Calculated properties

Calculations on a lone Mo adatom on stepped Au(111) at the B step (triangular microfacet) with r2SCAN+rVV10 (remark: this method missed its lab check on barriers; the adatom is metastable, as it's lower once it enters or rearranges the surface) yield an upper-terrace diffusion barrier (hopping) of 0.076 eV, a diffusion barrier for hopping along the lower step edge of 0.413 eV, a hopping barrier for interlayer transport down the step, measured from the upper-edge site of 0.403 eV, an additional step-edge barrier for hopping down, taken as descent saddle energy minus terrace saddle energy of 0.341 eV, an activation energy for step descent via the exchange mechanism, starting at the upper edge of 0.054 eV and a ΔEES for the exchange mechanism, ETS(descent) − ETS(terrace) of -0.007 eV.

With r2SCAN+rVV10, we obtain for an isolated Ir adatom at an Al-alloyed A-type step edge on Ir(111) (Al in alternate edge sites) (remark: this method missed its lab check on barriers; the adatom is metastable, as it's lower once it enters or rearranges the surface; the added element's arrangement is assumed) an upper-terrace diffusion barrier (hopping) of 0.326 eV, a diffusion barrier for hopping along the lower step edge of 1.276 eV, a hopping barrier for interlayer transport down the step, measured from the upper-edge site of 1.067 eV, an additional step-edge barrier for hopping down, taken as descent saddle energy minus terrace saddle energy of 0.063 eV, an activation energy for step descent via the exchange mechanism, starting at the upper edge of 0.140 eV and a ΔEES for the exchange mechanism, ETS(descent) − ETS(terrace) of -0.864 eV.

Calculations on a single adatom of Co at a step of type A (square microfacet) on Ni(111) with RPBE (remark: the same calculation in r2SCAN+rVV10 missed its lab check on barriers) yield an upper-terrace diffusion barrier (hopping) of 0.095 eV, a diffusion barrier for hopping along the lower step edge of 0.460 eV, a hopping barrier for interlayer transport down the step, measured from the upper-edge site of 0.555 eV, an additional step-edge barrier for hopping down, taken as descent saddle energy minus terrace saddle energy of 0.461 eV, an activation energy for step descent via the exchange mechanism, starting at the upper edge of 0.320 eV and a ΔEES for the exchange mechanism, ETS(descent) − ETS(terrace) of 0.226 eV.

With r2SCAN+rVV10, we obtain for a single adatom of Rh at a step of type A (square microfacet) on Cu(111) (remark: this method missed its lab check on barriers; the adatom is metastable, as it's lower once it enters or rearranges the surface) an upper-terrace diffusion barrier (hopping) of 0.067 eV, a diffusion barrier for hopping along the lower step edge of 0.507 eV, a hopping barrier for interlayer transport down the step, measured from the upper-edge site of 0.923 eV, an additional step-edge barrier for hopping down, taken as descent saddle energy minus terrace saddle energy of 0.782 eV, an activation energy for step descent via the exchange mechanism, starting at the upper edge of 0.089 eV and a ΔEES for the exchange mechanism, ETS(descent) − ETS(terrace) of -0.053 eV.

Calculations on an isolated Rh adatom at an W-alloyed B-type step edge on Rh(111) (W in alternate edge sites) with r2SCAN+rVV10 (remark: this method missed its lab check on barriers; the slab's magnetism may be an artefact; the added element's arrangement is assumed) yield an upper-terrace diffusion barrier (hopping) of 0.267 eV, a diffusion barrier for hopping along the lower step edge of 1.071 eV, a hopping barrier for interlayer transport down the step, measured from the upper-edge site of 0.297 eV, an additional step-edge barrier for hopping down, taken as descent saddle energy minus terrace saddle energy of -0.576 eV, an activation energy for step descent via the exchange mechanism, starting at the upper edge of 0.511 eV and a ΔEES for the exchange mechanism, ETS(descent) − ETS(terrace) of -0.362 eV.

With RPBE, we obtain for a single Ni adatom at a close-packed step of Mo(110) (remark: the same calculation in r2SCAN+rVV10 missed its lab check on barriers) an upper-terrace diffusion barrier (hopping) of 0.404 eV, a diffusion barrier for hopping along the lower step edge of 0.439 eV, an activation energy for step descent via the exchange mechanism, starting at the upper edge of 0.950 eV and a ΔEES for the exchange mechanism, ETS(descent) − ETS(terrace) of 0.704 eV.

With RPBE, we obtain for a single Co adatom at an A-type step on Co(0001) (remark: the same calculation in r2SCAN+rVV10 missed its lab check on barriers) an upper-terrace diffusion barrier (hopping) of 0.115 eV, a diffusion barrier for hopping along the lower step edge of 0.400 eV, a hopping barrier for interlayer transport down the step, measured from the upper-edge site of 0.665 eV, an additional step-edge barrier for hopping down, taken as descent saddle energy minus terrace saddle energy of 0.665 eV, an activation energy for step descent via the exchange mechanism, starting at the upper edge of 0.358 eV and a ΔEES for the exchange mechanism, ETS(descent) − ETS(terrace) of 0.359 eV.

With RPBE, we obtain for a single Ir adatom at an A step (with a square microfacet) of Ru(0001) (remark: the same calculation in r2SCAN+rVV10 missed its lab check on barriers) an upper-terrace diffusion barrier (hopping) of 0.607 eV, a diffusion barrier for hopping along the lower step edge of 1.113 eV, a hopping barrier for interlayer transport down the step, measured from the upper-edge site of 0.812 eV, an additional step-edge barrier for hopping down, taken as descent saddle energy minus terrace saddle energy of 0.191 eV, an activation energy for step descent via the exchange mechanism, starting at the upper edge of 0.544 eV and a ΔEES for the exchange mechanism, ETS(descent) − ETS(terrace) of -0.077 eV.